Calculated properties

| compound | symmetry | case | functional | remark | migration volume (positive if pressure raises the barrier) [Å³] | slope of the migration barrier with tensile biaxial strain in the (001) plane [meV/%] | slope of the migration barrier with tensile strain under uniaxial stress along [100] [meV/%] |
|---|---|---|---|---|---|---|---|
| HfO2 | Pca21, no. 29 | C interstitial migration, path: the lowest for long-range travel along one line, charge -2 | GGA-PBEsol | a rival form or path lies close; not checked against measurements | 4.1 | -161 | -12 |